Computed values

formula & space group & case & method & remark & result \\
\hline
Zn$_{0.375}$Mg$_{0.625}$GeAs$_{2}$ & I$\bar{4}$2d, No. 122 & substitutionally disordered alloy & r²SCAN & - & average volume per atom 23.9 Å3/atom \\
full-Heusler Co$_{2}$FeGe & - & dilute As impurity & r²SCAN & it replaces Ge; with a chemical potential of -0.39 eV for the replaced atom & solution energy E$_{sol}$ (elemental solute reference) 0.19 eV \\